DFT results

HSEsol gives delta-WC a formation enthalpy of -0.24 eV per atom. When it is measured, the formation enthalpy is -9.1 kcal/mol (hexagonal).
revPBE predicts that alpha-CdSO₄ [Pmn2₁] has a formation enthalpy of -1.19 eV per atom. In experiments on CdSO4 (Pmn21), the formation enthalpy is -933.4 kJ/mol (single crystal, 298 K).